First-principles data

At the HSE03 level, a freestanding sheet of InGa<sub>2</sub>Te<sub>3</sub> (remark: doubtful: it includes the strain energy of another functional's geometry) shows a ΔE<sub>mix</sub> vs. isostructural 2D GaTe and 2D InTe of 8.540 meV per atom.